Crystal, Symmetry, Case, Functional, Remark, Result
Ga3Hf3Zn, C2/m, -, DFT-PBEsol, -, electronic DOS in a window of about ±0.4 eV centered on the Fermi energy 0.495 states/eV per atom
Ge4MoRu3, R3, -, SCAN+rVV10, -, electronic DOS in a window of about ±0.4 eV centered on the Fermi energy 0.600 states/eV per atom
PdSiZr, P31m, "Al-on-Si substitution (next to 6 Pd and 3 Zr), 1-in-9 replacement", DFT-PBEsol, -, energy of substitution 0.68 eV
NV8(100) slab, P42/mnm, 8.6 Å slab, r2SCAN+rVV10, -, vacuum work function 4.86 eV
Pt3AuZn2, P4/mmm, -, DFT-r2SCAN, -, lattice constant a 2.860 angstrom; unit-cell edge length c 10.92 angstrom
Al8La3Sr, Cm, "neutral La interstitial, cell size N_atoms = 36", AM05, -, electronic DOS in a window of about ±0.4 eV centered on the Fermi energy 0.555 states/eV per atom
ordered YAs0.5Sb0.5, P63/mmc, -, DFT-HSE06, doubtful: it includes the strain energy of another functional's geometry, E_form -1.57 eV per atom
Al11LaRh, P-1, "neutral Al vacancy (next to 12 Al, 1 La and 1 Rh), 26-atom supercell, elemental reference states", DFT-r2SCAN, -, energy of formation 0.88 eV
ordered In0.75Ga0.25Te0.25Se0.25S0.5, Pm, -, PET-OMAD-S+D3(BJ) (machine-learned potential), doubtful: it relaxed to a cell whose proportions differ from the given one's by over 8%, VRH shear modulus G 19.32 GPa; Hill Young's modulus EH 49.63 GPa; Hill-averaged Poisson ratio 0.284; longitudinal sound velocity vl (polycrystalline) 3.219 km/s; shear sound speed (polycrystalline) 1.768 km/s; θD from the mean sound velocity 206.3 K
AsPdSr(11-20) slab, P63/mmc, 4.2 Å slab, HISS, doubtful: it includes the strain energy of another functional's geometry, specific surface energy 1.03 J/m²
ordered Mg0.5Zn0.5MoN2, P-3m1, -, PBEsol+DMFT, -, maximum long-time d-shell magnetic moment in the paramagnetic phase 0.046 μB; highest instantaneous on-site magnetic moment of the d electrons 1.654 μB
Pt2W(001) slab, Cmcm, 6.8 Å slab, HSE03, -, electronic DOS in a window of about ±0.2 eV centered on the Fermi energy 0.464 states/eV per atom